Computed values

We ran HSE06 on Pt4Co4Ga (I4/mmm) and found that its density of states N(E) averaged over approximately EF ± 0.2 eV is 0.359 states/eV per atom, its spin polarization P close to the Fermi level is -42.80 % and its max. atomic spin moment ms is 2.229 μ_B.
We ran PET-OMAD-S+D3(BJ) (machine-learned potential) on HfW2S8 (P-3m1) (remark: doubtful: it relaxed to a cell whose proportions differ from the given one's by over 8%) and found that its volume is 23.2 Å^3/atom.
When Mg3Y2Co2 (Cmmm) is calculated with LDA (remark: doubtful: it includes the strain energy of another functional's geometry), the formation enthalpy is -0.15 eV/atom.
When RhCuAl3 (I4mm) is calculated with LAK (remark: doubtful: it includes the strain energy of another functional's geometry), the formation enthalpy is -0.50 eV/atom.
We ran r²SCAN on the lanthanum yttrium tantalum oxide LaYTa2O8 (P2) and found that its volume is 13.1 Å^3/atom.
We ran SOGGA on Ti2Ru2CoCuAl2 (I-4) and found that its formation enthalpy is -0.61 eV/atom.
When Fe3PtNi4 intermetallic (Pmmm) is calculated with GGA-PBEsol, the length of lattice vector a is 2.554 angstrom, the unit-cell edge length b is 5.037 angstrom, the unit cell dimension c is 7.106 angstrom, the ρ is 10.85 g/cc, the mean nearest-neighbour distance is 2.486 angstrom and the shortest Ni–neighbor distance in the first coordination shell is 2.472 angstrom.
When SrSiCl6 (Fm-3m) is calculated with GLLB-SC (remark: doubtful), the hole eff. mass (directional harmonic avg.) is 2.724 mₑ.